GaAlNP [No. 160] (5 GPa) was studied in PBE0, where its theoretical smallest direct gap equals 0.935 eV. LiSiNO [No. 29] (-3.6% axial strain in the [010] direction) was studied in r2SCAN+D3(BJ)-ATM, where its reciprocal of the direction-averaged inverse hole effective mass equals 2.243 m0, its E(ε) − E(0) equals 6.666 meV atom⁻¹ and its uniaxial stress σ (positive in tension) equals -6.314 GPa. Within HSE06, BaSrHfTiO6 [No. 216] is found to have a theoretical smallest direct gap of 4.005 eV. TiPtS4 [No. 156] was studied in PBE+D3(BJ) (remark: without LO-TO splitting), where its highest optical phonon frequency at Γ equals 360 cm-1.